Calculated properties

rutile SnO2(110) hydroxylated to 4.7 terminal OH and 4.7 bridging OH per nm², S atom (in SH; bonded to H, and to Sn of the surface; accepting 2 H bonds from O, donating an H bond to O) of the adsorbed product of the step OH* + H2S → SH* + H2O, at a coverage of 0.78/nm² by r2SCAN ΔSCF on r2SCAN+rVV10 geometries (remark: not checked against measurements; the product may have lower forms) -> S 2p3/2 XPS peak shift in binding energy, referenced to S with 2 bonded H neighbours in H2S vapour -2.84 eV, initial-state contribution to the sulfur 2p3/2 chemical shift from sulfur with 2 bonded hydrogen neighbours in H2S vapour -0.27 eV, screening term in ΔEB(S 2p3/2) relative to S bound to 2 H in H2S(g) -2.57 eV
gaseous thionyl chloride (SOCl2), S atom (bonded to O and 2 Cl), free molecule by all-electron r2SCAN ΔSCF on r2SCAN+rVV10 geometries -> S 2p3/2 XPS peak shift in binding energy, referenced to S with 2 bonded H neighbours in H2S vapour 4.00 eV
fluorinated (-111) face of monoclinic-phase HfO2 carrying 18.3 fluorine atoms per square nanometer, S atom (bonded to 2 H, and to Hf of the surface) of intact adsorbed H2S, at a coverage of 0.76/nm² by PBEsol ΔSCF on r2SCAN+rVV10 geometries (remark: not checked against measurements; the surface is metastable, as it has a lower form; a bond of the surface opens) -> S 2p3/2 XPS peak shift in binding energy, referenced to S with 2 bonded H neighbours in H2S vapour 0.21 eV
pristine W(110), S atom (bonded to 4 W of the surface) of reacted SF4 (split into S (on W) and 4 × F (on W)), at a coverage of 0.88/nm² by PBEsol ΔSCF on r2SCAN+rVV10 geometries (remark: not checked against measurements; other products may be lower) -> EB(S 2p3/2) + Φ(adsorbate-free surface) − EB(S 2p3/2 of S bonded to 4 F in gas-phase SF4) -10.08 eV
hydroxyl-covered anatase TiO2(001) with a terminal OH density of 4.7 × 10¹⁴ cm⁻², S atom (in CH3O3S; bonded to 3 O and C) of reacted MeSO3H (split into CH3O3S (on Ti) and H (on O)), at a coverage of 0.78/nm² by r2SCAN ΔSCF on r2SCAN+rVV10 geometries (remark: not checked against measurements; the real surface's full reconstruction is left out; other products may be lower) -> ΔBE(S 2p3/2) vs. S bonded to 3 O and C in CH3SO3H(g) -0.67 eV, initial-state part of the S 2p3/2 shift (relative to S bonded to 3 O and C in gaseous MeSO3H) 0.92 eV, final-state (screening) part of the S 2p3/2 shift (relative to S bonded to 3 O and C in gaseous MeSO3H) -1.59 eV
α-cristobalite SiO2(101) with 4.9 Q³ silanols/nm², S atom (in C2H6OSSb; bonded to H and Sb) of the adsorbed product of the step O-Sb(OEt)2* + H2S → O-Sb(OEt)(SH)* + EtOH (earlier: Sb(OEt)3 binds at O-H and loses OEt as EtOH), at a coverage of 0.61/nm² by HSE06 ΔSCF on r2SCAN+rVV10 geometries (remark: not checked against measurements; the product may have lower forms; less sure, as electrons probably drifted into a level that the hole pulls down) -> S 2p3/2 XPS peak shift in binding energy, referenced to S with 2 bonded H neighbours in H2S vapour -1.89 eV
bare m-ZrO2(-111) surface, S atom (bonded to 2 H, and to Zr of the surface; donating an H bond to O) of intact adsorbed H2S, at a coverage of 0.75/nm² by PBEsol ΔSCF on r2SCAN+rVV10 geometries (remark: not checked against measurements; at best metastable, as a reacted form is lower) -> S 2p3/2 XPS peak shift in binding energy, referenced to S with 2 bonded H neighbours in H2S vapour -1.48 eV